Computed values

Crystal	Space group	Theory	Remark	Static εr
BiAsSe3	R3m	r²SCAN and r²SCAN+rVV10	-	402.0
alpha-CdO4S	-	r²SCAN	-	8.4
Fe5O8	C2/m, monoclinic	r²SCAN+U and HSE06	-	16.8
BaYInO4	P21/c	r²SCAN	-	17.2
monoclinic EuI2	-	r²SCAN+rVV10 and HSE06	-	7.7
Ag2MnF5	C2/c	r²SCAN+U and HSE06	-	7.4
AuCaO2	C2/m, monoclinic	r²SCAN	-	16.1
O9S2Sb2	P41212, tetragonal	r²SCAN	-	21.5
AlGeO3	P-31m, trigonal	r²SCAN	-	7.9
CaSr2Te3	P-3m1, trigonal	r²SCAN and r²SCAN+rVV10	-	10.5
Ca2F2Te	I4/mmm, tetragonal	r²SCAN	-	14.0
ZnMnTe2	P-4m2	r²SCAN+rVV10 and PBEsol+U	-	10.2
InGaN2	Pmc21	r²SCAN	-	11.8
shirokshinite (F2KMg2NaO10Si4)	-	r²SCAN	-	6.2
half-Heusler RhScTe	-	r²SCAN	-	20.3
MnNa6O4	P63mc, hexagonal	r²SCAN+U and HSE06	-	9.0
ZnAl4S7	Pmn21	r²SCAN and r²SCAN+rVV10	-	6.3
GaMg2O6V	R3, rhombohedral	r²SCAN	-	19.9
CuIrO6Sr3	C2/c, monoclinic	r²SCAN and HSE06	-	12.0
hexagonal BCdLiO3	-	r²SCAN	-	7.2
Cr3GaSe8Zn2	R-3m, rhombohedral	r²SCAN and PBEsol+U	-	15.8
BiMg2O6Sb	R3, rhombohedral	r²SCAN	-	17.0
AsBaCa2Sb	P4mm, tetragonal	r²SCAN and r²SCAN+rVV10	-	12.6
half-Heusler FeSbTa	F-43m, cubic	r²SCAN	-	34.2
Ba5Au2O8	I4/mmm	r²SCAN	-	17.4
Ni4O8Sr	R-3m, rhombohedral	PBEsol+U	-	10.5
Ag2Ba2CoO2Se2	I4/mmm, tetragonal	r²SCAN and PBEsol+U	-	19.8
CaO5SnV	C2/c, monoclinic	r²SCAN+U and HSE06	has imaginary modes	22.8
CoFe4O8Zn	F-43m, cubic	r²SCAN+U and HSE06	-	15.3
O10SrV4	Cm, monoclinic	r²SCAN+U and HSE06	-	21.2
CuF12V2	P-1, triclinic	r²SCAN+rVV10 and HSE06	-	6.0
BiZn2ScO6	R3	r²SCAN	-	20.3